Calculated properties

At the PBEsol level, a neutral Ta-on-Ti antisite defect (Ta_Ti) (site 4 of 4) in monoclinic Ti₄TaRu₃Cu₂ (space group Cm, monoclinic) (30-atom supercell) shows a density of states within about 0.4 eV of the Fermi level of 0.670 states/eV per atom. According to PBEsol, tetragonal Ta₂Ir₂Au (space group P4/mbm, tetragonal) has a density of states within about 0.4 eV of the Fermi level of 0.597 states/eV per atom, a shear modulus (Hill average) of 70.93 GPa, a Young's modulus (Hill average) of 194.4 GPa, an elastic constant C11 of 296.0 GPa, an elastic constant C12 of 230.4 GPa and an elastic constant C13 of 200.8 GPa. At the r2SCAN level, a neutral He interstitial (Heᵢ) in tetragonal Nb₂AlSb₃ (space group P-4m2, tetragonal) (24-atom supercell) shows a density of states within about 0.4 eV of the Fermi level of 0.241 states/eV per atom. At the r2SCAN+rVV10 level, a neutral Mn-on-Mg antisite (next to 10 Mg and 2 Mn) in Mg14MnBi (space group P-6m2) (32-atom cell) shows a density of states within about 0.4 eV of the Fermi level of 0.442 states/eV per atom, a spin polarisation near the Fermi level of -17.07 % and a largest spin moment on one atom of 4.365 μB.